Q: What does DFT (r2SCAN) give for ScRu$_{2}$Si [Cmcm] (remark: metallic, and in good metals electrons carry most of the heat)?
A: The bulk/shear modulus ratio is 2.20, the longitudinal wave speed c$_{L}$ is 6.31 km/s, the transverse wave speed c$_{T}$ is 3.36 km/s, the v$_{m}$ is 3.75 km/s, the Debye temperature θ$_{D}$ is 455 K and the glass limit of κ$_{lat}$ is 1.2 W m-1 K-1.

Task: estimate the DFT (r2SCAN) result for Hf$_{3}$Pd$_{4}$ [R$\bar{3}$] (remark: metallic, and in good metals electrons carry most of the heat).
Answer: bulk/shear modulus ratio 4.97, longitudinal wave speed c$_{L}$ 4.08 km/s, transverse wave speed c$_{T}$ 1.62 km/s, v$_{m}$ 1.84 km/s, Debye temperature θ$_{D}$ 211 K and glass limit of κ$_{lat}$ 0.60 W m-1 K-1

Task: estimate the DFT (r2SCAN) result for RhGeSe [P2$_{1}$].
Answer: bulk/shear modulus ratio 1.68, longitudinal wave speed c$_{L}$ 5.43 km/s, transverse wave speed c$_{T}$ 3.13 km/s, v$_{m}$ 3.48 km/s, Debye temperature θ$_{D}$ 396 K and glass limit of κ$_{lat}$ 0.95 W m-1 K-1

Q: What does r2SCAN+rVV10 give for KH7C3O3 [C2/m]?
A: The bulk/shear modulus ratio is 3.16, the longitudinal wave speed c$_{L}$ is 4.53 km/s, the transverse wave speed c$_{T}$ is 2.14 km/s, the v$_{m}$ is 2.41 km/s, the Debye temperature θ$_{D}$ is 351 K and the glass limit of κ$_{lat}$ is 1.2 W m-1 K-1.

Q: What does r2SCAN+rVV10 give for C$_{6}$H$_{6}$BrClKNO$_{3}$S [P2$_{1}$/c]?
A: The bulk/shear modulus ratio is 2.43, the longitudinal wave speed c$_{L}$ is 3.40 km/s, the transverse wave speed c$_{T}$ is 1.75 km/s, the v$_{m}$ is 1.96 km/s, the Debye temperature θ$_{D}$ is 251 K and the glass limit of κ$_{lat}$ is 0.71 W m-1 K-1.

Q: What does r2SCAN+rVV10 give for C3H7CdNO6 [Pna2_1]?
A: The bulk/shear modulus ratio is 2.50, the longitudinal wave speed c$_{L}$ is 4.07 km/s, the transverse wave speed c$_{T}$ is 2.08 km/s, the v$_{m}$ is 2.33 km/s, the Debye temperature θ$_{D}$ is 326 K and the glass limit of κ$_{lat}$ is 1.0 W m-1 K-1.

Q: What does DFT (r2SCAN) give for Sc$_{4}$Co$_{3}$Au [P4/mmm] (remark: metallic, and in good metals electrons carry most of the heat)?
A: The bulk/shear modulus ratio is 1.83, the longitudinal wave speed c$_{L}$ is 5.09 km/s, the transverse wave speed c$_{T}$ is 2.86 km/s, the v$_{m}$ is 3.19 km/s, the Debye temperature θ$_{D}$ is 372 K and the glass limit of κ$_{lat}$ is 0.93 W m-1 K-1.

Q: What does r2SCAN+rVV10 give for Sr$_{3}$LaBi$_{4}$Cu$_{2}$O$_{12}$ [P1] (remark: metallic, and in good metals electrons carry most of the heat)?
A: The bulk/shear modulus ratio is 1.87, the longitudinal wave speed c$_{L}$ is 3.75 km/s, the transverse wave speed c$_{T}$ is 2.10 km/s, the v$_{m}$ is 2.33 km/s, the Debye temperature θ$_{D}$ is 278 K and the glass limit of κ$_{lat}$ is 0.71 W m-1 K-1.

Task: estimate the DFT (r2SCAN) result for In$_{2}$SnS$_{4}$ [Cmcm].
Answer: bulk/shear modulus ratio 2.28, longitudinal wave speed c$_{L}$ 4.51 km/s, transverse wave speed c$_{T}$ 2.37 km/s, v$_{m}$ 2.65 km/s, Debye temperature θ$_{D}$ 281 K and glass limit of κ$_{lat}$ 0.65 W m-1 K-1

Task: estimate the r2SCAN+rVV10 result for Y4GaTe2Se [P2/m] (remark: metallic, and in good metals electrons carry most of the heat).
Answer: bulk/shear modulus ratio 1.65, longitudinal wave speed c$_{L}$ 4.53 km/s, transverse wave speed c$_{T}$ 2.62 km/s, v$_{m}$ 2.91 km/s, Debye temperature θ$_{D}$ 289 K and glass limit of κ$_{lat}$ 0.60 W m-1 K-1

Q: What does DFT (r2SCAN) give for CaCuRhF$_{6}$ [P4$_{2}$nm]?
A: The bulk/shear modulus ratio is 4.51, the longitudinal wave speed c$_{L}$ is 5.06 km/s, the transverse wave speed c$_{T}$ is 2.09 km/s, the v$_{m}$ is 2.37 km/s, the Debye temperature θ$_{D}$ is 297 K and the glass limit of κ$_{lat}$ is 0.91 W m-1 K-1.

Task: estimate the DFT (r2SCAN) result for Mg$_{2}$Pd$_{3}$Al [Cmmm] (remark: metallic, and in good metals electrons carry most of the heat).
Answer: bulk/shear modulus ratio 3.14, longitudinal wave speed c$_{L}$ 4.84 km/s, transverse wave speed c$_{T}$ 2.29 km/s, v$_{m}$ 2.58 km/s, Debye temperature θ$_{D}$ 310 K and glass limit of κ$_{lat}$ 0.85 W m-1 K-1

Task: estimate the DFT (r2SCAN) result for Ti$_{2}$WSn [P4/mmm] (remark: metallic, and in good metals electrons carry most of the heat).
Answer: bulk/shear modulus ratio 1.89, longitudinal wave speed c$_{L}$ 5.39 km/s, transverse wave speed c$_{T}$ 3.00 km/s, v$_{m}$ 3.35 km/s, Debye temperature θ$_{D}$ 387 K and glass limit of κ$_{lat}$ 0.96 W m-1 K-1

Q: What does DFT (r2SCAN) give for Mg$_{3}$PdGa$_{3}$ [C2/m] (remark: metallic, and in good metals electrons carry most of the heat)?
A: The bulk/shear modulus ratio is 1.86, the longitudinal wave speed c$_{L}$ is 4.67 km/s, the transverse wave speed c$_{T}$ is 2.61 km/s, the v$_{m}$ is 2.91 km/s, the Debye temperature θ$_{D}$ is 331 K and the glass limit of κ$_{lat}$ is 0.80 W m-1 K-1.

Q: What does DFT (r2SCAN) give for Rb$_{2}$Hf$_{3}$OF$_{12}$ [R$\bar{3}$m]?
A: The bulk/shear modulus ratio is 1.76, the longitudinal wave speed c$_{L}$ is 4.32 km/s, the transverse wave speed c$_{T}$ is 2.45 km/s, the v$_{m}$ is 2.73 km/s, the Debye temperature θ$_{D}$ is 336 K and the glass limit of κ$_{lat}$ is 0.88 W m-1 K-1.

Task: estimate the r2SCAN+rVV10 result for BiSiTe$_{3}$ [R$\bar{3}$].
Answer: bulk/shear modulus ratio 1.75, longitudinal wave speed c$_{L}$ 2.60 km/s, transverse wave speed c$_{T}$ 1.48 km/s, v$_{m}$ 1.65 km/s, Debye temperature θ$_{D}$ 152 K and glass limit of κ$_{lat}$ 0.30 W m-1 K-1

Q: What does DFT (r2SCAN) give for ScRhPdSb [F$\bar{4}$3m] (remark: metallic, and in good metals electrons carry most of the heat)?
A: The bulk/shear modulus ratio is 7.12, the longitudinal wave speed c$_{L}$ is 4.37 km/s, the transverse wave speed c$_{T}$ is 1.50 km/s, the v$_{m}$ is 1.71 km/s, the Debye temperature θ$_{D}$ is 198 K and the glass limit of κ$_{lat}$ is 0.62 W m-1 K-1.

Q: What does DFT (r2SCAN) give for Ba$_{3}$ScAl$_{2}$O$_{8}$ [C2/m]?
A: The bulk/shear modulus ratio is 1.74, the longitudinal wave speed c$_{L}$ is 6.03 km/s, the transverse wave speed c$_{T}$ is 3.44 km/s, the v$_{m}$ is 3.82 km/s, the Debye temperature θ$_{D}$ is 461 K and the glass limit of κ$_{lat}$ is 1.2 W m-1 K-1.

Q: What does DFT (r2SCAN) give for MgPd$_{8}$Cu$_{2}$ [C2/m] (remark: metallic, and in good metals electrons carry most of the heat)?
A: The bulk/shear modulus ratio is 3.26, the longitudinal wave speed c$_{L}$ is 4.70 km/s, the transverse wave speed c$_{T}$ is 2.19 km/s, the v$_{m}$ is 2.47 km/s, the Debye temperature θ$_{D}$ is 302 K and the glass limit of κ$_{lat}$ is 0.85 W m-1 K-1.

Task: estimate the DFT (r2SCAN) result for Ca$_{2}$Cu$_{2}$Zn$_{3}$ [C2/m] (remark: metallic, and in good metals electrons carry most of the heat).
Answer: bulk/shear modulus ratio 2.11, longitudinal wave speed c$_{L}$ 4.35 km/s, transverse wave speed c$_{T}$ 2.34 km/s, v$_{m}$ 2.61 km/s, Debye temperature θ$_{D}$ 292 K and glass limit of κ$_{lat}$ 0.71 W m-1 K-1

Task: estimate the DFT (r2SCAN) result for MgNi$_{2}$Sn$_{4}$ [R$\bar{3}$m] (remark: metallic, and in good metals electrons carry most of the heat).
Answer: bulk/shear modulus ratio 1.82, longitudinal wave speed c$_{L}$ 4.32 km/s, transverse wave speed c$_{T}$ 2.43 km/s, v$_{m}$ 2.70 km/s, Debye temperature θ$_{D}$ 294 K and glass limit of κ$_{lat}$ 0.68 W m-1 K-1

Q: What does DFT (r2SCAN) give for Sc$_{3}$Ni$_{8}$Cu [R3m] (remark: metallic, and in good metals electrons carry most of the heat)?
A: The bulk/shear modulus ratio is 2.25, the longitudinal wave speed c$_{L}$ is 5.99 km/s, the transverse wave speed c$_{T}$ is 3.16 km/s, the v$_{m}$ is 3.54 km/s, the Debye temperature θ$_{D}$ is 450 K and the glass limit of κ$_{lat}$ is 1.2 W m-1 K-1.

Q: What does r2SCAN+rVV10 give for Y2MgSb4 [P-4m2] (remark: metallic, and in good metals electrons carry most of the heat)?
A: The bulk/shear modulus ratio is 1.85, the longitudinal wave speed c$_{L}$ is 4.21 km/s, the transverse wave speed c$_{T}$ is 2.36 km/s, the v$_{m}$ is 2.63 km/s, the Debye temperature θ$_{D}$ is 258 K and the glass limit of κ$_{lat}$ is 0.54 W m-1 K-1.

Q: What does r2SCAN+rVV10 give for C2H6OS [P21/c]?
A: The bulk/shear modulus ratio is 2.01, the longitudinal wave speed c$_{L}$ is 3.47 km/s, the transverse wave speed c$_{T}$ is 1.90 km/s, the v$_{m}$ is 2.12 km/s, the Debye temperature θ$_{D}$ is 298 K and the glass limit of κ$_{lat}$ is 0.90 W m-1 K-1.

Task: estimate the DFT (r2SCAN) result for ScNi$_{2}$Sn [P6$_{3}$/mmc] (remark: metallic, and in good metals electrons carry most of the heat).
Answer: bulk/shear modulus ratio 2.23, longitudinal wave speed c$_{L}$ 5.33 km/s, transverse wave speed c$_{T}$ 2.83 km/s, v$_{m}$ 3.16 km/s, Debye temperature θ$_{D}$ 375 K and glass limit of κ$_{lat}$ 0.97 W m-1 K-1

Q: What does DFT (r2SCAN) give for PtIn$_{8}$O$_{8}$ [Fm$\bar{3}$m]?
A: The bulk/shear modulus ratio is 2.73, the longitudinal wave speed c$_{L}$ is 5.07 km/s, the transverse wave speed c$_{T}$ is 2.52 km/s, the v$_{m}$ is 2.82 km/s, the Debye temperature θ$_{D}$ is 335 K and the glass limit of κ$_{lat}$ is 0.89 W m-1 K-1.

Task: estimate the DFT (r2SCAN) result for LaFeRuP$_{2}$ [I$\bar{4}$m2] (remark: metallic, and in good metals electrons carry most of the heat).
Answer: bulk/shear modulus ratio 1.65, longitudinal wave speed c$_{L}$ 5.19 km/s, transverse wave speed c$_{T}$ 3.00 km/s, v$_{m}$ 3.33 km/s, Debye temperature θ$_{D}$ 386 K and glass limit of κ$_{lat}$ 0.94 W m-1 K-1

Q: What does r2SCAN+rVV10 give for Ca$_{4}$As$_{3}$ [I$\bar{4}$3d] (remark: metallic, and in good metals electrons carry most of the heat)?
A: The bulk/shear modulus ratio is 1.88, the longitudinal wave speed c$_{L}$ is 4.86 km/s, the transverse wave speed c$_{T}$ is 2.71 km/s, the v$_{m}$ is 3.02 km/s, the Debye temperature θ$_{D}$ is 307 K and the glass limit of κ$_{lat}$ is 0.67 W m-1 K-1.

Q: What does DFT (r2SCAN) give for Sc$_{6}$InAl$_{5}$ [Immm] (remark: metallic, and in good metals electrons carry most of the heat)?
A: The bulk/shear modulus ratio is 1.93, the longitudinal wave speed c$_{L}$ is 6.09 km/s, the transverse wave speed c$_{T}$ is 3.37 km/s, the v$_{m}$ is 3.76 km/s, the Debye temperature θ$_{D}$ is 414 K and the glass limit of κ$_{lat}$ is 0.98 W m-1 K-1.

Q: What does DFT (r2SCAN) give for NbMnRuSn [F$\bar{4}$3m] (remark: metallic, and in good metals electrons carry most of the heat)?
A: The bulk/shear modulus ratio is 3.43, the longitudinal wave speed c$_{L}$ is 5.04 km/s, the transverse wave speed c$_{T}$ is 2.31 km/s, the v$_{m}$ is 2.60 km/s, the Debye temperature θ$_{D}$ is 307 K and the glass limit of κ$_{lat}$ is 0.84 W m-1 K-1.

Q: What does DFT (r2SCAN) give for Y2GeAs [Cmcm] (remark: metallic, and in good metals electrons carry most of the heat)?
A: The bulk/shear modulus ratio is 1.57, the longitudinal wave speed c$_{L}$ is 5.15 km/s, the transverse wave speed c$_{T}$ is 3.03 km/s, the v$_{m}$ is 3.35 km/s, the Debye temperature θ$_{D}$ is 347 K and the glass limit of κ$_{lat}$ is 0.75 W m-1 K-1.

Task: estimate the DFT (r2SCAN) result for Sr2Rh12Si7 [P-6] (remark: metallic, and in good metals electrons carry most of the heat).
Answer: bulk/shear modulus ratio 2.39, longitudinal wave speed c$_{L}$ 5.83 km/s, transverse wave speed c$_{T}$ 3.02 km/s, v$_{m}$ 3.38 km/s, Debye temperature θ$_{D}$ 408 K and glass limit of κ$_{lat}$ 1.1 W m-1 K-1